Simulation summary

Crystal	Space group	System	Method	Remark	Result
Pb2TiVO6	P4/mmm	-	DFT (r2SCAN)	-	N(E) within ~0.2 eV of EF 0.190 states/eV per atom; electron spin polarization in an energy window around EF 99.99 %; max. atomic spin moment ms 1.040 μB
LiInB₂C₂	P-3m1, #164	-	LAK	-	N(E) within ~0.2 eV of EF 0.152 states/eV per atom
platinum palladium chloride (PtPdCl₈)	Imm2, #44	-	SCAN	-	N(E) within ~0.2 eV of EF 0.476 states/eV per atom
hafnium tungsten nitride (HfWN₂)	P-6m2, #187	-	PW91	-	N(E) within ~0.2 eV of EF 0.292 states/eV per atom; average Fermi velocity 2.646 10⁵ m/s
intermetallic Au₃Ag₃Sn₂	Amm2, #38	ε_biax = -3.6% in the (001) plane, all other strains zero	DFT (LDA)	doubtful	N(E) within ~0.2 eV of EF 0.225 states/eV per atom; E_strain 46.17 meV atom⁻¹
lead mercury selenide (PbHgSe₂)	P-6m2, #187	-	rev-vdW-DF2	-	N(E) within ~0.2 eV of EF 0.182 states/eV per atom
intermetallic W₂Ag	Fmmm, #69	+1.5% strain along the [100] axis, no transverse cell relaxation	PBE+SOC	-	N(E) within ~0.2 eV of EF 0.690 states/eV per atom; average Fermi velocity 4.755 10⁵ m/s
SrNbSbS₆	P312, #149	-	DFT (LDA)	doubtful	N(E) within ~0.2 eV of EF 0.100 states/eV per atom
MnCo7	P4/mmm	+3% biaxial strain in the (001) plane	DFT (LDA)	-	N(E) within ~0.2 eV of EF 1.515 states/eV per atom; electron spin polarization in an energy window around EF -54.74 %; max. atomic spin moment ms 2.432 μB
KLaZrNbO6	F-43m	-	DFT (r2SCAN)	-	N(E) within ~0.2 eV of EF 0.249 states/eV per atom
TaS2	R-3m	-1% biaxial strain in the (0001) plane	PBE+D3(BJ)	-	N(E) within ~0.2 eV of EF 0.454 states/eV per atom; E_strain 2.666 meV atom⁻¹; average in-plane stress (tensile positive) -2.173 GPa
RuNiSnSi	Pmn21	+2.4% biaxial strain in the (100) plane, other dimensions held	DFT (LDA)	-	N(E) within ~0.2 eV of EF 0.481 states/eV per atom